Calculated properties

When tetragonal Cu1 K1 Na4 O2 Se1 [No. 123] (-3% uniaxial strain along [001]) is calculated with r2SCAN meta-GGA, the strain energy Es is 5.760 meV/atom and the uniaxial normal stress (compression negative) is -3.128 GPa.